Simulation summary

PW91 predicts that a ZrTi4N5(001) slab (I4/m, No. 87) (4.3 Å film) (remark: doubtful: it includes the strain energy of another functional's geometry) has a specific surface energy of 1.3 J/m2.
GGA-PBE predicts that the neutral point defect Vac(Cd) in CdZn3S2Se2 (P3m1, No. 156) (32-atom cell) (remark: doubtful: the moment doesn't fit the electron count, so bands are partly filled on this k-mesh) has a net μ_spin per cell of 0.529 μ_B and a maximum spin magnetic moment on a single atom of 0.081 μ_B.
LAK predicts that WMoN2 (P-6m2) has a N(E) within ~0.4 eV of E_F of 0.549 states/eV per atom.
HSE gives In4AlGa3O12 (R3, No. 146) a calculated VBM–CBM gap of 3.3 eV.
DFT-LDA gives HfZrNbN3 (Fmm2, No. 42) a N(E) within ~0.4 eV of E_F of 0.382 states/eV per atom.
GGA-PBEsol predicts that the neutral point defect Vac(I) in a sheet of MgI2 (36-atom cell) has a net μ_spin per cell of 1 μ_B and a maximum spin magnetic moment on a single atom of 0.030 μ_B.
r²SCAN predicts that Bi substituting for Ge (site 2 of 2) in Ge3SiO8 (C2) (16.7% Bi) has a cell length a of 7.229 Å, a lattice constant b of 7.041 Å, a lattice constant c of 7.453 Å, an average distance from the dopant site to its 4 nearest neighbors of 2.107 Å and a relative change in volume per atom of 8.713 %.
optB88-vdW gives B1 ZrN a N(E) within ~0.2 eV of E_F of 0.341 states/eV per atom and a Fermi-surface average of v_F of 9.999 10⁵ m/s.